DFT results

CoV(PO4)2 (P21/m) by r²SCAN+U → splitting between the top valence band and the next same-spin band 0.46 eV
Ti5Co4Ag (P4/mmm) by DFT (r2SCAN) → elastic stiffness C11 246 GPa, elastic stiffness C12 85.1 GPa, elastic stiffness C13 112 GPa, elastic stiffness C33 208 GPa, elastic stiffness C44 77.8 GPa, elastic stiffness C66 73.9 GPa
TiAl3-type Pd3Tl (I4/mmm) by DFT (r2SCAN) → shear elastic modulus 41.5 GPa, Young's modulus 114 GPa, negative ratio of transverse to axial strain 0.37, volumetric mass density 13.2 g/cm^3, B 150 GPa, universal anisotropy index A^U 1.5
Rh3PdPt3 (R-3) by DFT (r2SCAN) → average volume per atom 15 Å^3/atom
LaIn(AsO4)2 (I-4) by DFT (r2SCAN) → elastic stiffness C16 17.1 GPa
Mg3Au4 (R-3) by DFT (r2SCAN) → ω_p 6.43 eV, Fermi velocity v_F (rms) 10.3 ×10⁵ m/s, figure of merit ρ_0λ 12.9 ×10⁻¹⁶ Ω m², minimum plasma frequency 6.34 eV, maximum Drude plasma frequency 6.47 eV, resistivity–mean free path product along the best axis 12.8 ×10⁻¹⁶ Ω m²
arsenic selenide (As2Se3) (R-3m) by r²SCAN+rVV10 → E(VB) − E(VB−1) 0.30 eV
europium zinc silicide (EuZn2Si2) (I4/mmm) by DFT (r2SCAN) → EFG V_zz (Eu) 4.43 ×10²¹ V/m², europium electric field gradient (EFG) asymmetry parameter 0.00, magnitude of C_Q(Eu) 96.7 MHz, highest ν_NQR(Eu) 29.0 MHz, EFG V_zz (Zn) -2.98 ×10²¹ V/m², zinc electric field gradient (EFG) asymmetry parameter 0.00
BaPb2HgF8 (Pmmm) by DFT (r2SCAN) → formation energy per atom -2.7 eV per atom
lanthanum cobalt palladium nitride (La2CoPdN) (P4/mmm) by DFT (r2SCAN) → nearest-neighbour bond length d(Co–N) 1.83 Å, nearest-neighbour bond length d(La–N) 2.61 Å, nearest-neighbour bond length d(La–Pd) 3.18 Å
AgAl2 (P-3m1) by DFT (r2SCAN) → wavelength at the reflectance minimum 550 nm, reflectance at the local minimum of the reflection spectrum 75 %
silver indium hafnium sulfide (AgInHfS3) (Cmcm) by DFT (r2SCAN) → EFG V_zz (Ag) -8.56 ×10²¹ V/m², silver electric field gradient (EFG) asymmetry parameter 0.63, EFG V_zz (In) -14.1 ×10²¹ V/m², indium electric field gradient (EFG) asymmetry parameter 0.72, magnitude of C_Q(In) 263 MHz, highest ν_NQR(In) 41.9 MHz